At the HSE06 hybrid DFT level, Ba3Nb2TiO9 (P-3m1) shows a DOS within ~0.4 eV of E_F of 0.188 states/eV per atom. At the HSE06 hybrid DFT level, ordered Hf1.5Ti1.5Ru2Ir (P4/mmm) shows a DOS within ~0.4 eV of E_F of 0.464 states/eV per atom. According to TASK, C2 Ga1 W3 (P63/mmc) has a DOS within ~0.4 eV of E_F of 0.563 states/eV per atom. According to r2SCAN meta-GGA, Pt3 Se4 Te4 V1 (P3m1) (spin polarization neglected) has a DOS within ~0.4 eV of E_F of 0.461 states/eV per atom. At the DFT (PBEsol) level, Ga1 Mg1 Pd4 Zn2 (Cmmm) (at 8 GPa) shows a DOS within ~0.4 eV of E_F of 0.285 states/eV per atom. At the TASK level, Mn8 V1 W3 (P3m1) (+2.4% biaxial strain parallel to (0001), zero out-of-plane strain) shows a DOS within ~0.4 eV of E_F of 1.296 states/eV per atom. According to DFT (PBEsol), Al7 Ta6 (R-3m) (under uniaxial strain of -3% in the [11-20] direction, other dimensions fixed) has a DOS within ~0.4 eV of E_F of 0.569 states/eV per atom, an energy relative to the unstrained structure of 15.15 meV per atom and an applied uniaxial stress (σ > 0 for tension) of -10.58 GPa. According to BEEF-vdW, Mo2 Pd1 Pt7 W2 (Pmm2) has a DOS within ~0.4 eV of E_F of 0.580 states/eV per atom. At the r²SCAN-L level, Hf2CN (P4/nmm) shows a DOS within ~0.4 eV of E_F of 0.181 states/eV per atom and an E − E(Pmm2 ordering) of 11.45 meV per atom. At the r2SCAN meta-GGA level, Ca1 Pb4 Pd1 (Cmcm) (cell parameters taken from CaPdIn4) shows a DOS within ~0.4 eV of E_F of 0.395 states/eV per atom. According to r²SCAN+D3(BJ), ScICl (P1) (P1 order) (remark: doubtful: the cells may differ in a second way, such as a distortion that only some of them made, so their differences needn't come from the stated change) has a DOS within ~0.4 eV of E_F of 0.635 states/eV per atom. According to DFT (PBEsol), As2 Cd1 Ga1 Pd10 (Pmmm) ((100) plane strained biaxially by +1%) has a DOS within ~0.4 eV of E_F of 0.332 states/eV per atom, an energy relative to the unstrained structure of 1.781 meV per atom and an average in-plane normal stress (+ tensile, − compressive) of 1.840 GPa. According to r2SCAN meta-GGA, Mo2 Se8 Ta1 V1 (Pmm2) has a DOS within ~0.4 eV of E_F of 0.445 states/eV per atom, a spin polarisation near the Fermi level of -11.79 % and a max. atomic spin moment m_s of 0.905 μB. According to DFT (PBEsol), Ge4 Hf2 Ni4 Ti1 (Immm) has a DOS within ~0.4 eV of E_F of 0.450 states/eV per atom. According to r2SCAN meta-GGA, PbRuO3 (Pnma) (at 4 GPa) has a DOS within ~0.4 eV of E_F of 0.344 states/eV per atom, a spin polarisation near the Fermi level of -63.31 % and a max. atomic spin moment m_s of 1.216 μB. At the HSE12 level, Mn3NP (Cmcm) (no spin) shows a DOS within ~0.4 eV of E_F of 0.390 states/eV per atom and a total energy relative to the ferromagnetically initialized calculation of 2422 meV per Mn atom. At the DFT (PBEsol) level, Ag2 F8 Ir1 Pb1 (P2/m) shows a DOS within ~0.4 eV of E_F of 0.479 states/eV per atom, a spin polarisation near the Fermi level of -28.30 % and a max. atomic spin moment m_s of 0.534 μB. At the HISS level, TaCoSe5 (Cmcm) (+2.25% uniaxial strain along [100], other dimensions held) shows a DOS within ~0.4 eV of E_F of 0.330 states/eV per atom. At the r2SCAN meta-GGA level, Cr1 Se2 Te4 W2 (P3m1) (moments aligned ferromagnetically) shows a DOS within ~0.4 eV of E_F of 0.380 states/eV per atom, a spin polarisation near the Fermi level of 37.09 % and a max. atomic spin moment m_s of 2.841 μB. According to r2SCAN meta-GGA, orthorhombic MnCoSi has a DOS within ~0.4 eV of E_F of 0.316 states/eV per atom, a spin polarisation near the Fermi level of -9.77 % and a max. atomic spin moment m_s of 3.422 μB. In the lab, it shows an ordered moment of 2.6 μB (TiNiSi type, for Mn). At the OFR2 level, Ta16AlGa (C2/m) (at 7.5 GPa) shows a DOS within ~0.4 eV of E_F of 0.936 states/eV per atom. According to HLE17, S2 Se2 Ti1 W1 (P-3m1) has a DOS within ~0.4 eV of E_F of 0.348 states/eV per atom. According to SG4, In7 Ni4 Rh2 Sn1 (Pm) (cell parameters taken from Rh2Pt4In7Sn) has a DOS within ~0.4 eV of E_F of 0.678 states/eV per atom. According to r2SCAN meta-GGA, Fe1 Mn3 Ti4 (P4/mmm) has a DOS within ~0.4 eV of E_F of 1.072 states/eV per atom.